| crystal | theory | remark | result |
|---|---|---|---|
| Ta₃Au on a Si(111) substrate | r2SCAN with HSE06 band edges | this method failed its lab check | n-SBH 0.39 eV; p-SBH 0.73 eV |
| CrB2 on ZnTe(001) | r2SCAN with HSE06 band edges | this method failed a lab check: a barrier's change between two contacts on one III–V crystal; this method failed a lab check: a barrier's change between two nitrides or other such compounds on Si or Ge | n-SBH 1.10 eV; p-SBH 0.86 eV |
| ZnIn₂Te₄(100) contacted by ErAs(100) | r2SCAN+rVV10 with HSE06 band edges | this method failed a lab check: a barrier's change between two metals on one substrate; 4f levels left out | n-SBH 0.64 eV; p-SBH 0.81 eV |
| IrGe on an InAlAs₂(001) substrate | r2SCAN with HSE06 band edges | this method failed a lab check: a barrier's change between two contacts on one III–V crystal; this method failed a lab check: a barrier's change between two nitrides or other such compounds on Si or Ge | n-SBH 0.69 eV; p-SBH 0.67 eV |
| P63/mmc Ta2AlC(0001) on Pnma SrSnO3(001) | r2SCAN+rVV10 with HSE06 band edges | this method failed a lab check: a barrier's change between two metals on one substrate | n-SBH 0.05 eV; p-SBH 3.52 eV |
| RbBr(110) contacted by Hf₃Ge₂(100) | r2SCAN+rVV10 with HSE06 band edges | this method failed a lab check: a barrier's change between two metals on one substrate | n-SBH 0.62 eV; p-SBH 4.74 eV |
| 1L-PdS₂ supported on 1T-TaS₂ | r2SCAN+rVV10 with HSE06 band edges | this method failed a lab check: a barrier's change between two contacts, against spectra | n-SBH 1.158 eV; p-SBH 1.079 eV |
| Cu₂ZnGeTe₄(001) contacted by Y₂C₃(100) | r2SCAN+rVV10 with HSE06 band edges | this method failed a lab check: a barrier's change between two metals on one substrate | n-SBH -0.04 eV; p-SBH 0.43 eV |
| BeCo on an α-Ga₂O₃(112̄0) substrate | r2SCAN with HSE06 band edges | this method failed its lab check | n-SBH -0.09 eV; p-SBH 4.71 eV |
| Pd(111)/Mg-ended KMgF₃(001) (cubic perovskite type) interface | r2SCAN+rVV10 with HSE06 band edges | - | n-SBH 5.24 eV |
| V₃Rh on a CdSe(101̄0) substrate | r2SCAN with HSE06 band edges | this method failed its lab check | n-SBH -0.37 eV; p-SBH 1.79 eV |
| Fd-3m YIr2(110) on F-43m GaP(110) | r2SCAN+rVV10 with HSE06 band edges | this method failed a lab check: a barrier's change between two metals on one substrate | n-SBH 1.29 eV; p-SBH 0.92 eV |
| LaSi on a Ga₂AsP(001) substrate | r2SCAN with HSE06 band edges | this method failed a lab check: a barrier's change between two contacts on one III–V crystal; this method failed a lab check: a barrier's change between two nitrides or other such compounds on Si or Ge | n-SBH 0.80 eV; p-SBH 1.00 eV |
| P63/mmc Cr2AlC(0001) on Imma MgB7(011) | r2SCAN+rVV10 with HSE06 band edges | this method failed a lab check: a barrier's change between two metals on one substrate | n-SBH 0.91 eV; p-SBH 1.24 eV |
| a-Al₀.₉Y₀.₁O₁.₅/4H-SiC insulator-semiconductor interface | r2SCAN with hybrid band edges | a learned potential made the glass; this method failed a lab check: barrier for electrons | electron barrier height 0.929 eV |
| WC on a Ga₂AsSb(001) substrate | r2SCAN with HSE06 band edges | this method failed a lab check: a barrier's change between two contacts on one III–V crystal; this method failed a lab check: a barrier's change between two nitrides or other such compounds on Si or Ge | n-SBH -0.09 eV; p-SBH 0.51 eV |